DFT results

Q: What does SevenNet-0 (machine-learned potential) give for Fe3Ni2 in C2/m (remark: without LO-TO splitting)?
A: The maximum zone-center phonon frequency (no LO-TO splitting) is 271 cm^-1.

Q: What does DFT-PBE give for VTiO4 in I-4m2, no. 119 (remark: without LO-TO splitting)?
A: The maximum zone-center phonon frequency (no LO-TO splitting) is 593 cm^-1.

Task: estimate the DFT-PBE result for HfTi2CN2 in I4/mmm, no. 139 (remark: without LO-TO splitting).
Answer: maximum zone-center phonon frequency (no LO-TO splitting) 623 cm^-1

Task: estimate the MACE-MPA-0 (machine-learned potential) result for MoW2Si6 in C222, no. 21 (remark: without LO-TO splitting).
Answer: maximum zone-center phonon frequency (no LO-TO splitting) 430 cm^-1

Task: estimate the SevenNet-0 (machine-learned potential) result for GaZrH3 in Cmcm, no. 63 (remark: without LO-TO splitting).
Answer: maximum zone-center phonon frequency (no LO-TO splitting) 1441 cm^-1

Task: estimate the PET-OMat-S (machine-learned potential) result for SnCuNi2 in Ama2, no. 40 (remark: without LO-TO splitting).
Answer: maximum zone-center phonon frequency (no LO-TO splitting) 242 cm^-1

Q: What does Stillinger-Weber (force field) give for HgCd4S5 in I-4m2, no. 119 (remark: without LO-TO splitting)?
A: The maximum zone-center phonon frequency (no LO-TO splitting) is 381 cm^-1.

Task: estimate the EAM (force field) result for Cu2MoTi in Pmn2_1, no. 31 (remark: without LO-TO splitting).
Answer: maximum zone-center phonon frequency (no LO-TO splitting) 258 cm^-1

Q: What does MACE-MPA-0+D3(BJ) (machine-learned potential) give for Ga3In3Se5Te in Cm, no. 8 (remark: without LO-TO splitting)?
A: The maximum zone-center phonon frequency (no LO-TO splitting) is 254 cm^-1.

Q: What does DFT-PBEsol give for Ga3In2As4Sb in Cm, no. 8 (remark: without LO-TO splitting)?
A: The maximum zone-center phonon frequency (no LO-TO splitting) is 257 cm^-1.

Task: estimate the MACE-MPA-0 (machine-learned potential) result for Fe6Mn in C2/m, no. 12 (remark: without LO-TO splitting).
Answer: maximum zone-center phonon frequency (no LO-TO splitting) 165 cm^-1

Q: What does PET-OMat-S+D3(BJ) (machine-learned potential) give for Sn2Ni2ZrHf in R3m, no. 160 (remark: without LO-TO splitting)?
A: The maximum zone-center phonon frequency (no LO-TO splitting) is 236 cm^-1.

Task: estimate the SevenNet-0+D3(BJ) (machine-learned potential) result for Sn2GeSe6 in C2/m, no. 12 (remark: without LO-TO splitting).
Answer: maximum zone-center phonon frequency (no LO-TO splitting) 209 cm^-1

Task: estimate the SevenNet-l3i5 (machine-learned potential) result for PdPtSi in C2/m, no. 12 (remark: doubtful; without LO-TO splitting).
Answer: maximum zone-center phonon frequency (no LO-TO splitting) 323 cm^-1

Task: estimate the PET-OMat-S+D3(BJ) (machine-learned potential) result for Si2AsP in Cm, no. 8 (remark: without LO-TO splitting).
Answer: maximum zone-center phonon frequency (no LO-TO splitting) 531 cm^-1

Q: What does PET-OMAD-S (machine-learned potential) give for TiW2ZrC4 in C2/m, no. 12 (remark: without LO-TO splitting)?
A: The maximum zone-center phonon frequency (no LO-TO splitting) is 741 cm^-1.

Task: estimate the MACE-MPA-0 (machine-learned potential) result for Sn2SiGe3 in P3m1, no. 156 (remark: without LO-TO splitting).
Answer: maximum zone-center phonon frequency (no LO-TO splitting) 304 cm^-1

Task: estimate the PET-OMAD-S (machine-learned potential) result for GaInScN3 in P2_1/m, no. 11 (remark: without LO-TO splitting).
Answer: maximum zone-center phonon frequency (no LO-TO splitting) 628 cm^-1

Task: estimate the PET-MAD-S 1.6 (machine-learned potential) result for Hf3TiC4 in P4/mmm (remark: without LO-TO splitting).
Answer: maximum zone-center phonon frequency (no LO-TO splitting) 693 cm^-1

Q: What does DFT-PBEsol give for ScInN2 in Pmmn (remark: without LO-TO splitting)?
A: The maximum zone-center phonon frequency (no LO-TO splitting) is 568 cm^-1.

Q: What does DFT-PBE give for Al2Cu2Pt in C2/m, no. 12 (remark: without LO-TO splitting)?
A: The maximum zone-center phonon frequency (no LO-TO splitting) is 304 cm^-1.

Q: What does PBE+D3(BJ) give for In2SeS in P-3m1 (remark: without LO-TO splitting)?
A: The maximum zone-center phonon frequency (no LO-TO splitting) is 274 cm^-1.

Task: estimate the PET-OMat-S (machine-learned potential) result for SnGe4STe4 in R3m, no. 160 (remark: without LO-TO splitting).
Answer: maximum zone-center phonon frequency (no LO-TO splitting) 226 cm^-1

Q: What does PET-OMat-S (machine-learned potential) give for TaNiSi in F-43m (remark: without LO-TO splitting)?
A: The maximum zone-center phonon frequency (no LO-TO splitting) is 303 cm^-1.